First-principles data

Formula & System & Method & Remark & Result \\
\hline
PSG with a 1:8 P:Si atomic ratio (modeled as Si32P4O74) & reaction P=O + H2 → P(H)-OH of one molecule with one P=O bond, at one 1.45 Å bond picked as typical, with the attacked P bonded to O at 1.45, O at 1.57, O at 1.58 and O at 1.58 Å, and the double bond's O to 1 P, at the transition state & r²SCAN+rVV10 & the glass is a bond-switching model & ν_imag (rest of the glass frozen) 1515 1/cm; distance between the attacked P and the O of the double bond 1.53 Å; distance from the molecule-derived attacking H to the attacked P site 1.72 Å; distance between the attacking H of the molecule and the transferred H 1.04 Å; distance between the O of the double bond and the transferred H 1.27 Å \\
Al2SiO5 (amorphous) & reaction Al-O + H2 → Al-H + H-O of one molecule with one Al-O bond, at the transition state for one representative 1.74 Å Al–O bond, attacked Al coordinated by 4 O, leaving O by 3 Al at 100° and 129° to that bond & r²SCAN+rVV10 & a learned potential made the glass; other bonds change too; the attacked bond doesn't fully break; a higher saddle may lie on the way & ν_imag (rest of the glass frozen) 181 1/cm; interatomic distance from the attacked Al center to the leaving-group O 1.92 Å; distance from the molecule-derived attacking H to the attacked Al site 1.73 Å; distance between the attacking H of the molecule and the transferred H 1.26 Å; O(leaving)–H(transferred) distance 1.07 Å \\